r2SCAN gives Cu2SrSiS4 (I-42m) a calculated aV (lowest direct gap) of 5.24 eV and an inverse volume compressibility of 58.4 GPa.